DFT results

formula & symmetry & method & mean atomic volume [Å³ per atom] \\
\hline
WTa4Ge3B & #63 & PBE & 15 \\